First-principles data

Calculations on Pd₂Y₇Te₂ (space group Imm2, No. 44) with r²SCAN yield a PDOS(E_F) of yttrium 4d orbitals per eV per atom of Y of 0.92, a PDOS(E_F) of palladium 4d orbitals per eV per atom of Pd of 0.12, a PDOS(E_F) of tellurium 5s orbitals per eV per atom of Te of 0.010 and a PDOS(E_F) of tellurium 5p orbitals per eV per atom of Te of 0.057.
Calculations on GaIr₃W₂ (space group P4/mmm, No. 123) with r²SCAN yield a PDOS(E_F) of tungsten 5d orbitals per eV per atom of W of 0.46, a PDOS(E_F) of iridium 5d orbitals per eV per atom of Ir of 0.22, a PDOS(E_F) of gallium 4s orbitals per eV per atom of Ga of 0.006 and a PDOS(E_F) of gallium 4p orbitals per eV per atom of Ga of 0.097.
With r²SCAN, we obtain for CuIr₂Ca₈ (space group Cm, No. 8) a PDOS(E_F) of calcium 3d orbitals per eV per atom of Ca of 0.33, a PDOS(E_F) of iridium 5d orbitals per eV per atom of Ir of 0.18 and a PDOS(E_F) of copper 3d orbitals per eV per atom of Cu of 0.039.
With r²SCAN, we obtain for Al₂CoSc (space group Cmcm, No. 63) a PDOS(E_F) of scandium 3d orbitals per eV per atom of Sc of 0.79, a PDOS(E_F) of cobalt 3d orbitals per eV per atom of Co of 0.88 and a PDOS(E_F) of aluminum 3p orbitals per eV per atom of Al of 0.40.
Calculations on Ca2Pt4AgGe3 (space group P-4m2) with r²SCAN yield a PDOS(E_F) of calcium 3d orbitals per eV per atom of Ca of 0.29, a PDOS(E_F) of platinum 5d orbitals per eV per atom of Pt of 0.45, a PDOS(E_F) of silver 4d orbitals per eV per atom of Ag of 0.072, a PDOS(E_F) of germanium 4s orbitals per eV per atom of Ge of 0.047 and a PDOS(E_F) of germanium 4p orbitals per eV per atom of Ge of 0.55.
With r²SCAN, we obtain for Y6AlSe3S2 (space group C2/m) a PDOS(E_F) of yttrium 4d orbitals per eV per atom of Y of 0.63, a PDOS(E_F) of aluminum 3p orbitals per eV per atom of Al of 0.29, a PDOS(E_F) of selenium 4p orbitals per eV per atom of Se of 0.077 and a PDOS(E_F) of sulfur 3p orbitals per eV per atom of S of 0.056.
Calculations on ordered Hf₀.₅Ti₀.₅Ag (space group P4mm, No. 99) with r²SCAN yield a PDOS(E_F) of hafnium 5d orbitals per eV per atom of Hf of 0.59, a PDOS(E_F) of titanium 3d orbitals per eV per atom of Ti of 0.90 and a PDOS(E_F) of silver 4d orbitals per eV per atom of Ag of 0.033.
Calculations on Co₂B (space group I4/mcm, No. 140) with r²SCAN yield a PDOS(E_F) of cobalt 3d orbitals per eV per atom of Co of 0.52 and a PDOS(E_F) of boron 2p orbitals per eV per atom of B of 0.11.